PBEsol+DMFT run on Sc2AlNbO7 [#8], neutral vacancy on the O sublattice (site 4 of 5), 33-atom cell finished: largest persistent d-electron local moment in the paramagnet = 0.028 Bohr magnetons, maximum short-time (τ = 0) d-shell moment = 1.409 Bohr magnetons
DFT (PBEsol) run on NiAu2(110) slab [#139], 4.0 Å film finished: net magnetic moment μ = 0.17 Bohr magnetons per atom
TASK run on Zr3Se4Te2, substitutional S on the Te site in a sheet, 16.7% S finished: conduction band minimum below the vacuum level = 4.69 eV
DFT (PBEsol) run on cubic Laves phase TiCr2, substitutional Ga on the Ti site, 1 in 8 finished: density of states N(E) averaged over approximately EF ± 0.4 eV = 0.761 states/eV per atom